Calculated properties

With HSE06 on r2SCAN geometries, we obtain for the recoil ejection of Si from the surface of H-terminated Si(111) (one H per surface Si atom) (kick along the outward normal to the Si atom, which has 4 Si-Si bonds to the surface and lies 2.26 Å below the highest atom, 1.15 nm² cell at 0 K) (remark: the same calculation in r2SCAN missed its lab check on differences between elements' cohesive energies) a frozen-atom removal energy (to take neutral Si far away with every atom frozen) of 9.51 eV.